Simulation summary

A (001) slab of B11 TiAg (space group P4/nmm, no. 129) was studied in r2SCAN meta-GGA, where its specific surface energy equals 1.0 J m-2. The (31-2) surface of NiS3O9 (space group Cc) was studied in r2SCAN+U (remark: may be polar), where its specific surface energy equals 0.4 J m-2. Within r2SCAN meta-GGA, a (041) slab of O-phase Ti2NbAl is found to have a specific surface energy of 2.2 J m-2. A (0001) slab of trigonal HfTe2 (space group P-3m1, no. 164) was studied in r2SCAN+rVV10, where its specific surface energy equals 0.2 J m-2. Within r2SCAN meta-GGA, a (0001) slab of hexagonal Zr10In3Bi3 (space group P-62m, no. 189) is found to have a specific surface energy of 1.3 J m-2. A (110) slab of orthorhombic Lu2UO6 (space group Immm, no. 71) was studied in r2SCAN meta-GGA, where its specific surface energy equals 0.8 J m-2. A (211) slab of tetragonal ZnAl2Si (space group P4/mmm, no. 123) was studied in r2SCAN+rVV10, where its specific surface energy equals 0.9 J m-2. A (115) slab of orthorhombic Ti2Ge3Si (space group Amm2, no. 38) was studied in r2SCAN meta-GGA, where its specific surface energy equals 1.4 J m-2. A (111) slab of monoclinic NbW2Mo8 (space group C2/m, no. 12) was studied in r2SCAN meta-GGA, where its specific surface energy equals 3.3 J m-2. A (010) slab of monoclinic Ag5SbS4 (space group Cc, no. 9) was studied in r2SCAN+rVV10, where its specific surface energy equals 0.5 J m-2. Within r2SCAN meta-GGA, a (130) slab of orthorhombic Sc3PbS (space group Cmcm, no. 63) is found to have a specific surface energy of 0.8 J m-2. Within r2SCAN+rVV10, a (02-21) slab of rhombohedral Ca3Au4 (space group R-3, no. 148) is found to have a specific surface energy of 1.0 J m-2. Within r2SCAN meta-GGA, a (103) slab of tetragonal Ba2Ag3InSn4 (space group P-4m2, no. 115) is found to have a specific surface energy of 0.6 J m-2. The (10-12) surface of Ge2Te3 (space group P-31m) was studied in r2SCAN+rVV10, where its specific surface energy equals 0.3 J m-2. A (100) slab of orthorhombic SrMgPt (space group Pnma, no. 62) was studied in r2SCAN meta-GGA, where its specific surface energy equals 0.8 J m-2. A (201) slab of monoclinic Li5Mg2Ag5 (space group C2/m, no. 12) was studied in r2SCAN meta-GGA, where its specific surface energy equals 0.7 J m-2. A (20-1) slab of monoclinic Zr4Zn2O (space group C2/m, no. 12) was studied in DFT (PBEsol), where its specific surface energy equals 1.7 J m-2. A (010) slab of monoclinic Ba2VS4 (space group P21/m, no. 11) was studied in r2SCAN+rVV10, where its specific surface energy equals 0.5 J m-2. The (201) surface of Er2Ni2Sn (space group P4/mbm) (no spin) was studied in r2SCAN meta-GGA, where its specific surface energy equals 1.2 J m-2. A (012) slab of orthorhombic Fe3Pb (space group Pmmn, no. 59) was studied in r2SCAN meta-GGA, where its specific surface energy equals 0.9 J m-2. The (131) surface of LaCu4Al (space group Cmmm) was studied in r2SCAN meta-GGA, where its specific surface energy equals 1.3 J m-2. Within r2SCAN meta-GGA, the (114) surface of scheelite-type SrMoO4 (space group I41/a) is found to have a specific surface energy of 0.6 J m-2. A (11-1) slab of monoclinic SrMgCoN2 (space group C2/m, no. 12) was studied in r2SCAN meta-GGA, where its specific surface energy equals 0.8 J m-2. A (110) slab of cubic NaTl (space group Fd-3m, no. 227) was studied in r2SCAN meta-GGA, where its specific surface energy equals 0.3 J m-2. A (100) slab of tetragonal KPb4S5 (space group I4/m, no. 87) was studied in r2SCAN+rVV10, where its specific surface energy equals 0.4 J m-2. Within r2SCAN meta-GGA, a (001) slab of orthorhombic FePd5 (space group Cmmm, no. 65) is found to have a specific surface energy of 1.8 J m-2. Within r2SCAN+rVV10, a (001) slab of double perovskite Sr2YNbO6 is found to have a specific surface energy of 1.3 J m-2. A (010) slab of orthorhombic Ti5ON4 (space group Immm, no. 71) was studied in r2SCAN meta-GGA, where its specific surface energy equals 1.4 J m-2. Within r2SCAN+rVV10, the (10-17) surface of YBi3Te6 (space group R3m) (remark: may be polar) is found to have a specific surface energy of 0.6 J m-2. Within r2SCAN meta-GGA, a (103) slab of monoclinic BaPt2SnBi (space group P21/m, no. 11) is found to have a specific surface energy of 0.7 J m-2. A (20-23) slab of hexagonal NbVGeC (space group P63mc, no. 186) was studied in r2SCAN meta-GGA, where its specific surface energy equals 2.1 J m-2. Within r2SCAN meta-GGA, the (102) surface of La2Ni4ZnSi3 (space group P-4m2) (no spin) is found to have a specific surface energy of 1.4 J m-2.